DFT results

formula, space group, case, theory, remark, result
Ba2As (barium arsenide), "Fm-3m, no. 225", "(110) surface, 10.9 Å film", r²SCAN+SOC, -, computed Eg 0.0 eV
SnMoTe4 (tin molybdenum telluride), "P-6m2, no. 187", "Sn_i^×, 24-atom cell", DFT (LDA), -, electronic density of states near the Fermi level (within about 0.4 eV) 0.383 states/eV per atom
Mg4HfZrTi2O12, R3, -, SevenNet-0+D3(BJ) (machine-learned potential), -, elastic-constant Debye temperature TD 578.2 K
La4Cu2O, I4/mmm, -, HSE03, -, electronic density of states near the Fermi level (within about 0.4 eV) 0.723 states/eV per atom
LuScCu2O2Se2, "P4mm, no. 99", "H_i^×, 32-atom cell, from the pure elements", PET-OMAD-S (machine-learned potential), -, E_form 1.2 eV
CdSe, P42/mnm, "(001) surface, 6.5 Å film", DFT-r2SCAN, -, surface formation energy 0.4 J/m2
SbGaO2S, P4mm, -, DFT-r2SCAN, -, average volume per atom 16 A^3/atom
Ca3AsP2, "P-62m, no. 189", "V_P^×, 36-atom cell", DFT (LDA), doubtful, total spin moment per cell 0.437 Bohr magnetons; maximum local spin moment 0.024 Bohr magnetons
SmNi2Ge2 (samarium nickel germanide), "I4/mmm, no. 139", "(100) surface, 8.1 Å film", DFT-PBEsol, -, electron work function 4.0 eV
CrFe4Rh intermetallic, "F-43m, no. 216", "V_Rh^×, 24-atom cell, from the pure elements", DFT-r2SCAN, -, E_form 4.4 eV
IrCo2Ni2Al5 intermetallic, "P4mm, no. 99", "V_Ni^× (next to 8 Al, 2 Co and 4 Ni), 40-atom cell, from the pure elements", PET-OMat-S (machine-learned potential), -, E_form 1.3 eV
K5H3F2, "C2/m, no. 12", -, PBEsol+D3, -, me* 0.96 mₑ
Ca2CrN3 (calcium chromium nitride), "P-1, no. 2", "(100) surface, 9.4 Å film", DFT-HSE06, -, average distance from each atom to its closest neighbor 1.939 angstrom; vertical distance between the film's topmost and bottommost nuclei 8.098 angstrom; separation of the closest pair of atoms 1.639 angstrom
Sr3CaAl8, Cm, "Eu substituting for Sr (next to 12 Al, 1 Ca and 3 Sr), 1 in 9", DFT-HSE06, -, substitution energy E_sub -0.3 eV
Hf2FePtSb2 (hafnium iron platinum antimonide), "I-42d, no. 122", -, DFT-HSE06, doubtful, mh* (harmonic average over directions) 1.047 mₑ
SrSn2As2, R-3m, "Au substituting for Sn, 1 in 14", DFT-HSE06, -, computed width of the largest electronic gap close to EF 0.326 eV; computed gap between the highest occupied and lowest unoccupied levels 0.000 eV